DFT results

| Formula | Symmetry | Functional | Result |
|---|---|---|---|
| C₈H₄MnO₄ | P2/c, monoclinic | r2SCAN+rVV10 | computed band gap Eg 1.95 eV |
| PmBr₂Cl | Cmcm, orthorhombic | r2SCAN+rVV10 | effective hole mass for density of states calculations 2.0 m0; Nv at 300 K 7.3e+19 per cm³; ΔE(VB1–VB2) 0.15 eV |
| YPd₅Sn₂ | Immm, orthorhombic | r²SCAN | computed band gap Eg 0.00 eV |
| MgMnCo₂ | P4/mmm, tetragonal | r²SCAN | electric field gradient (EFG) Vzz at magnesium nuclei 0.28 ×10²¹ V/m²; EFG asymmetry parameter η at the Mg site 0.91; magnitude of the Mg quadrupole coupling constant 1.36 MHz; maximum magnesium nuclear quadrupole resonance (NQR) frequency 0.366 MHz; electric field gradient (EFG) Vzz at manganese nuclei 1.96 ×10²¹ V/m²; EFG asymmetry parameter η at the Mn site 0.65 |
| Y₃Co₁₃B₂ | P6/mmm, hexagonal | r²SCAN | intraband plasma frequency 3.06 eV; Fermi velocity vF (rms) 2.28 ×10⁵ m/s; resistivity–mean free path product (ρλ) 16.4 ×10⁻¹⁶ Ω m²; plasma frequency along the direction where it is lowest 3.00 eV; largest principal plasma frequency 3.17 eV; resistivity–mean free path product along the best axis 14.2 ×10⁻¹⁶ Ω m² |
| KCa₂YBr₈ | P2/m, monoclinic | r2SCAN+rVV10 | energy above hull (E_hull) 46 meV/atom; cohesive energy 3.96 eV/atom; ρ_calc 3.49 g cm⁻³ |
| SrSnSi | C2/m, monoclinic | r²SCAN | electric field gradient (EFG) Vzz at silicon nuclei -2.75 ×10²¹ V/m²; EFG asymmetry parameter η at the Si site 0.31 |
| Ba₃SrCo₄O₁₂ | Pm, monoclinic | r2SCAN+U | me* along a 13 m0 |
| CoGe₄ | P3₁21, trigonal | r²SCAN | 3d orbital population per Co atom (occupied states) 8.0; EF-referenced center of mass of the occupied Co 3d partial DOS -2.13 eV; 4s orbital population per Ge atom (occupied states) 1.5; EF-referenced center of mass of the occupied Ge 4s partial DOS -8.35 eV; 4p orbital population per Ge atom (occupied states) 2.6; EF-referenced center of mass of the occupied Ge 4p partial DOS -4.19 eV |
| C₁₀H₈N₄O₃S | P2₁, monoclinic | r2SCAN+rVV10 | electron effective mass along the b axis 2.4 m0; me* along a 12 m0 |
| YTi₄Co₅ | P4/mmm, tetragonal | r²SCAN | average interband ε₂ between 800 and 2500 nm 20 |
| YScSe₂ | R3m, rhombohedral | r²SCAN | electric field gradient (EFG) Vzz at yttrium nuclei -1.25 ×10²¹ V/m²; EFG asymmetry parameter η at the Y site 0.00; electric field gradient (EFG) Vzz at scandium nuclei -0.41 ×10²¹ V/m²; EFG asymmetry parameter η at the Sc site 0.00; magnitude of the Sc quadrupole coupling constant 2.18 MHz; maximum scandium nuclear quadrupole resonance (NQR) frequency 0.468 MHz |